Calculated properties

crystal	space group	system	functional	remark	result
ZnSnBi2	R3m, #160	-	GGA-PBE	-	density of states within about 0.4 eV of the Fermi level 0.205 states/eV per atom
Zr3C2(0001) surface	R-3c, #167	10.7 Å film	vdW-DF-C09	-	density of states within about 0.4 eV of the Fermi level 0.743 states/eV per atom
skutterudite FeSb3	-	Ag replacing Fe, 1 in 8	LDA	doubtful	density of states within about 0.4 eV of the Fermi level 0.630 states/eV per atom; spin polarisation near the Fermi level -36.84 %; net spin moment of the cell 3.862 μB
ordered In0.5Ga0.5Te	R-3m, #166	Cd replacing In, 1 in 13	GGA-PBE	-	density of states within about 0.4 eV of the Fermi level 0.397 states/eV per atom
TiV3O8	Cm, #8	-	GGA-PBE	-	density of states within about 0.4 eV of the Fermi level 0.402 states/eV per atom; spin polarisation near the Fermi level 91.73 %; largest spin moment on one atom 0.837 μB; energy of mixing from VO2 and TiO2 in the C2/m structure 20.04 meV/atom
TaWN2	Pmm2, #25	neutral Ta vacancy (site 2 of 2), 24-atom cell	r²SCAN	-	density of states within about 0.4 eV of the Fermi level 0.265 states/eV per atom
TaMoSSe3	P3m1, #156	As replacing Se (site 2 of 3), 1 in 12	PBE+D3(BJ)	-	density of states within about 0.4 eV of the Fermi level 0.480 states/eV per atom
Cu	Fm-3m, #225	neutral H interstitial, 27-atom cell	GGA-PBE	-	density of states within about 0.4 eV of the Fermi level 0.277 states/eV per atom
TaVH	Cm, #8	Nb replacing Ta (3-fold site), 25% Nb	GGA-PBEsol	-	density of states within about 0.4 eV of the Fermi level 0.623 states/eV per atom
epsilon-W2C	-	S replacing C (site 2 of 2), 1 in 9	r²SCAN+rVV10	-	density of states within about 0.4 eV of the Fermi level 0.554 states/eV per atom
TaWS3Se	P3m1	P substituting for S (site 1 of 3), 8.33% P	PBE+D3(BJ)	-	density of states within about 0.4 eV of the Fermi level 0.366 states/eV per atom
ordered Pt2Si0.5Ge0.5	Cmmm, #65	neutral Pt on the Si site, 24-atom cell	r²SCAN	-	density of states within about 0.4 eV of the Fermi level 0.371 states/eV per atom
TaNbC2	R-3m	-	PW91	-	density of states within about 0.4 eV of the Fermi level 0.334 states/eV per atom
ZrHg3	Pm-3m, #221	Sn replacing Zr, 1 in 8	GGA-PBEsol	-	density of states within about 0.4 eV of the Fermi level 0.643 states/eV per atom
Zr2NbN3	P-3m1	-	GGA-PBE	-	density of states within about 0.4 eV of the Fermi level 0.359 states/eV per atom
δ′-NbN	P63/mmc	Ta substituting for Nb, 5.56% Ta	GGA-PBEsol	-	density of states within about 0.4 eV of the Fermi level 0.206 states/eV per atom